Calculated properties

compound  space group  system  theory  remark  result
MgO  -  missing O atom, charge +1, spin 1/2, about Oh symmetry, nucleus: Mg with 5 O at 2.01 to 2.09 Å, with the most spin, mean of 6 alike  DD-PBE0 on HSE06 geometries  the isotropic part lacks core polarization  isotropic ²⁵Mg hyperfine coupling a -10.1 MHz; axial ²⁵Mg hyperfine coupling b (A∥ = a + 2b) -1.36 MHz
amorphous indium zinc oxide with an atomic In:Zn ratio of 1:3  -  In atom (with a share of the trapped electrons; neighbours O at 2.17, 2.18, 2.18 and 2.28 Å; nearest metal Zn at 2.86 Å; 1.93 Å from the defect) at an O vacancy (charge 0; the missing O was bonded to 2 In and 2 Zn; nearest metals Zn at 1.6 Å, Zn at 1.8 Å, In at 1.9 Å, In at 2.8 Å and Zn at 2.9 Å)  HSE06 on r²SCAN geometries  such values missed their lab check, which had only other elements; a learned potential made the glass  quadrupole coupling C_Q of ¹¹⁵In -117 MHz; field-gradient asymmetry η 0.84
gaseous Fe(CO)4(NH3)  -  name: amminetetracarbonyliron  r²SCAN-D4//ωB97X-D3(BJ)  not checked against measurements  vertical electron affinity 0.63 eV; anion vertical detachment energy (the anion is in loosely held pieces) 3.28 eV
(100) face of bare copper  -  ordered monolayer of the amine C18H39N (R-NH2 → RNH2*, R = octadecyl), surface density 3.94 molecules per nm², 1 in each cell  rev-vdW-DF2  -  number of gauche bonds in the tails 0 per cell; mean number of bonds to the surface 1 per molecule; bond length from the molecule's N to the surface's Cu 2.12 Å
gas-phase dissociation Cu(acac)(OH2) → Cu(acac) + H2O  -  acac: acetylacetonato  r²SCAN-D4//ωB97X-D3(BJ)  not checked against measurements  bond dissociation energy at 0 K 0.79 eV
bare W(110)  -  inhibitor layer of acetylacetone (enol) (bound by Hacac → C5H7O2* + ½ H2), 1.48 nm² cell  optB88-vdW//r²SCAN+rVV10  r2SCAN+rVV10 missed its lab check on layers' densities and losses; this form may be reached only by further steps  saturation coverage (until sites run out or further molecules gain over 2.0 eV less than the first) 2.7 molecules per nm²
Si  -  Cd interstitial defect, charge +1, spin 1/2, about Td symmetry, nucleus: Si with 4 Si at 2.35 to 2.36 Å, 4.55 Å from the atom with the most spin, mean of 12 alike  DD-PBE0 on HSE06 geometries  this charge is never the stable one; probably depends on the cell's size; the isotropic part lacks core polarization  isotropic ²⁹Si hyperfine coupling a -1.62 MHz; axial ²⁹Si hyperfine coupling b (A∥ = a + 2b) -0.81 MHz
β-Si3N4(0001) with 6.0 NH2 and 6.0 NH per nm²  -  reaction N-H* + SiH2(NHtBu)2 → N-SiH2(NHtBu)* + tBuNH2 (first ligand exchange), 1.50 nm² cell  ωB97M-V//r²SCAN+rVV10  not checked against measurements  adsorption energy before reaction (negative if bound) -0.74 eV; reaction energy (from the separated reactants to the separated products) -0.46 eV; reaction energy (from the separated reactants to the adsorbed products, before desorption) -1.06 eV; desorption energy of the gaseous product 0.60 eV
gas-phase dissociative ionization e⁻ + APTES → CH3CH2OSi(OCH2CH3)CH2CH2CH2NH2⁺ (rearranged) + OEt + 2 e⁻  -  parent molecule: (3-aminopropyl)triethoxysilane  PBE0-D3(BJ)//ωB97X-D3(BJ)  not checked against measurements; a structure keeps a stray imaginary mode  thermochemical threshold energy at 0 K 8.56 eV
gas-phase dissociative electron attachment e⁻ + Si(allyl)F3 → Si(allyl)F2⁻ (rearranged) + F  -  -  PBE0-D3(BJ)//ωB97X-D3(BJ)  not checked against measurements  thermochemical threshold energy at 0 K 4.99 eV
gaseous MoCl4(OiPr)⁻  -  triplet, anion of: tetrachloro(isopropoxo)molybdenum  B2GP-PLYP-D3(BJ)//ωB97X-D3(BJ)  the singlet is spin-contaminated, so the true gap is probably about twice this  electronic energy of the singlet relative to the triplet 0.37 eV
bare Ru(0001)  -  reaction TiI4 → TiI3* + I*, 1.01 nm² cell  r²SCAN+rVV10  -  Bader charge of the reacting Ru atom at the transition state 0.01 e; Bader charge of the reacting Ti atom at the transition state 1.32 e; Bader charge of the reacting I atom at the transition state -0.26 e
low-k organosilicate glass (SiCOH) with a 1:3 CH3:Si ratio (Si₃₀C₁₀O₅₅H₃₀ supercell)  -  reaction Si-CH3 + NH3 → Si-NH2 + CH4 of one molecule with one Si-CH3 bond, attack on Si bonded to 3 O and 1 C, cleaving one typical 1.83 Å bond to C that carries 3 H and 1 Si, at 110°, 111° and 111° to that bond  r²SCAN+rVV10  not checked against measurements; the glass is a bond-switching model  energy of the molecule beside the bond before it reacts (relative to the free gas and the empty glass) -0.38 eV
conversion of H₂O + Ge(OH)₃(OGeF(OH)₂) to GeF(OH)₃ + Ge(OH)₄ in water  -  pure water as a continuum only, non-dissociated solutes at 1 mol/L  ωB97M-V/SMD//B3LYP-D4  checked against only a few measurements  Gibbs energy of reaction at 25 °C -7.9 kJ/mol; electronic energy of reaction 12.9 kJ/mol
CHCHCHCCH(ads) → CHCHCHC(ads) + CH(ads) on NiSi(010) (Ni–Si termination, axis order b < a < c)  -  -  harmonic transition-state theory on RPBE//rev-vdW-DF2  the surface itself rearranges  log10 of the forward rate constant in s⁻¹ (200 °C) -2.5; log10 of the forward rate constant in s⁻¹ (300 °C) 0.1; log10 of the forward rate constant in s⁻¹ (400 °C) 2.0; log10 of the backward rate constant in s⁻¹ (300 °C, per site at unit coverages) -2.5
reconstructed hydroxylated (0001) surface of hexagonal La₂O₃, carrying OH groups, following adsorption of 5.0 HCl per nm²  -  simulation cell with a 1.20 nm² cross-section parallel to the surface  r²SCAN+rVV10  a rebuilt layer, which a real surface needn't reach  mean Bader charge before the modification (lifted surface La bonded to 3 Cl of the added atoms) 2.15 e; mean Bader charge after the modification (lifted surface La bonded to 3 Cl of the added atoms) 2.15 e; mean length of the intact back bonds to O before the modification (lifted surface La bonded to 3 Cl of the added atoms) 2.470 Å; mean length of the intact back bonds to O after the modification (lifted surface La bonded to 3 Cl of the added atoms) 2.510 Å
bare Mo(110)  -  reaction CF3C2H4SH → C3H4F3S* + H* (by S-H scission), 1.12 nm² cell  rev-vdW-DF2//r²SCAN+rVV10  not checked against measurements  reaction energy (from the separated reactants to the adsorbed products) -3.26 eV
gas-phase ion-pair formation e⁻ + SnH2(NMe3) → SnH2⁻ + NMe3⁺ + e⁻  -  -  r²SCAN-D4//ωB97X-D3(BJ)  not checked against measurements  thermochemical threshold energy at 0 K 7.21 eV
(0001) face of bare cobalt  -  ordered monolayer of the thiol C12H23F3S (R-SH → RS* + ½ H2, R = 12,12,12-trifluorododecyl), surface density 3.81 molecules per nm², 1 in each cell  optB88-vdW on rev-vdW-DF2 geometries  not checked against measurements  reaction energy per molecule (from the uncoated surface and the gas, negative if favourable) -2.96 eV
theta-Ga₂Cu  -  r2SCAN lattice parameters and atomic positions  PBEsol + Boltzmann transport with a constant mean free path  the same calculation in r2SCAN missed its lab check  apparent carrier density from the size of the mean Hall coefficient at 295 K 117 ×10²² cm⁻³; Hall mobility at 295 K per nm of mean free path 0.0555 cm²/(V s)
reaction RhH(CO)₂(g) + e⁻ → Rh(CO)₂⁻(g) + H(g)  -  -  ωB97M-V//ωB97X-D3(BJ)  not checked against measurements; unsure, as CCSD(T) disagrees  thermochemical threshold energy at 0 K 1.11 eV
the reaction C2H5* → CH3* + CH2* on Si-terminated hexagonal MoSi2(10-11)  -  -  optB88-vdW//rev-vdW-DF2  the same calculation in rev-vdW-DF2 missed its lab check  activation barrier from the adsorbed reactant 2.10 eV
TiN  Fm-3m, #225  cleavage along the (111) plane, cleaved between atomic layers 1.22 Å apart, one surface N-terminated and the other Ti-terminated  r²SCAN  not checked against measurements; r2SCAN probably overstates the clean faces' magnetism  relaxed work of separation (both faces together, in the 1×1 cell) 7.08 J/m²; rigid work of separation (both faces together, unrelaxed) 10.55 J/m²; peak traction (in rigid separation) 67.7 GPa; opening at the peak traction 0.67 Å; rigid work of separation per broken bond 1.70 eV
a free-standing (11-20) film of 4 cation layers cut from α (corundum, R-3c) Ga2O3  -  indexed on a 5.0 × 5.0 × 13.4 Å cell, bare  r²SCAN+rVV10  not checked against measurements; it may have no barrier to the lower form; only metastable  mean bond length of O bound to 2 cations (at the face with the lower vacuum level) 1.81 Å; mean Bader charge of O bound to 2 cations (at the face with the lower vacuum level) -1.23 e; mean bond length of O bound to 3 cations (at the face with the lower vacuum level) 1.96 Å; mean Bader charge of O bound to 3 cations (at the face with the lower vacuum level) -1.26 e; mean bond length of O bound to 4 cations (at the face with the lower vacuum level) 2.04 Å; mean Bader charge of O bound to 4 cations (at the face with the lower vacuum level) -1.30 e
amorphous 4:2:3 indium-gallium-zinc oxide  -  Ga atom (bonded to 5 O at 1.84 to 2.32 Å), melt-quench model no. 1, without defects  LAK on r²SCAN geometries  such values missed their lab check; a learned potential made the glass  quadrupole coupling C_Q of ⁷¹Ga -18.3 MHz
wurtzite GaN with Ca on 8.33% of the cation sites and Zr on 8.33% of the cation sites  -  (0001) film at +2% biaxial strain, one quasi-random Ga40Ca4Zr4N48 cell  PBEsol  not checked against measurements  electromechanical coupling kt² 6.9 %
isolated system of one neutral tin atom and one neutral iridium atom  -  b = 0 trajectory on the lowest electronic state found, as a function of relative translational energy  scalar-relativistic r²SCAN  not checked against measurements  distance of closest approach (at 1000 eV) 0.752 Å; distance of closest approach (at 3000 eV) 0.555 Å
free-standing (-111) slab of monoclinic (P21/c) ZrO₂ with 6 cation layers  -  bare, doped with 1 Al for Zr and 1 interstitial H per 44 Å² cell, dopants in the outermost cation layer  r²SCAN+rVV10  this method missed its lab check  segregation energy from the film's middle (negative if favorable) -1.223 eV per Al
N on O's site in amorphous In-Ga-Zn oxide (In:Ga:Zn = 2:1:1)  -  at an O site originally bonded to Ga at 1.83 Å, Ga at 1.84 Å, Zn at 2.03 Å, Fermi level at the conduction band minimum, against ½N2 and ½O2  DD-PBE0  a learned potential made the glass; not checked against measurements, and a related check on crystals missed; one site in one model  formation energy (charge +1) 5.85 eV; formation energy (charge -1) 3.55 eV
bond scission in a free TaF₃(NH₂) molecule to form TaF₃ and NH₂  -  -  ωB97M-V//ωB97X-D3(BJ)  not checked against measurements  bond dissociation energy at 0 K 3.66 eV
gas-phase dissociative electron attachment e⁻ + Zr(MeCp)Me → ZrMe⁻ + MeCp  -  -  B2GP-PLYP-D3(BJ)//ωB97X-D3(BJ)  not checked against measurements; spin-contaminated  thermochemical threshold energy at 0 K 4.10 eV
vacancy-compensated Y-doped Pca2₁ ZrO₂, Y on 6.25% of cation sites and vacancies on 1.56% of O sites  -  (001) film, +1% biaxial strain, Zr₃₀Y₂O₆₃ SQS cell, homogeneous polarization switching via the tetragonal phase  HSE06 on r²SCAN+rVV10 geometries  the tetragonal structure is no minimum here, so the path may pass by others  calculated band gap (at the transition state) 5.17 eV